First-principles data

| compound | system | method | remark | initial-state In 1s binding-energy shift (relative to its element's mean in the defect-free film) [eV] | initial-state In 1s binding-energy shift (relative to the same atom without the defect) [eV] |
|---|---|---|---|---|---|
| amorphous In-Ga-Zn oxide (In:Ga:Zn = 3:2:1) | In atom (bonded to 6 O; 2.60 Å from the defect) at interstitial H (charge -1; as a hydroxyl; nearest metals In at 2.6 Å, In at 2.6 Å, Ga at 2.7 Å, In at 2.7 Å and Ga at 3.0 Å) | r2SCAN | not checked against measurements; a learned potential made the glass; it may ionize in a larger cell; metals trap two of the electrons, and in HSE06 such forms are almost never as stable as charge +1; without the cell's charged background, about 0.2 eV higher per unit of positive charge; with the core hole its sign may differ | -0.23 | 0.04 |
| a-InGaZnO (In:Ga:Zn = 5:1:6) | In atom (with a share of the trapped electrons; neighbours O at 2.10, 2.15, 2.18 and 2.58 Å; nearest metal Zn at 2.65 Å; 4.13 Å from the defect) at interstitial H (charge -1; as a hydroxyl; nearest metals Zn at 2.5 Å, Zn at 2.6 Å, Ga at 2.6 Å, Zn at 2.7 Å and Zn at 3.0 Å) | r2SCAN | not checked against measurements; a learned potential made the glass; it may ionize in a larger cell; metals trap two of the electrons, and in HSE06 such forms are almost never as stable as charge +1; includes a lasting rearrangement of the glass; without the cell's charged background, about 0.2 eV higher per unit of positive charge; with the core hole its sign may differ | 0.38 | 0.06 |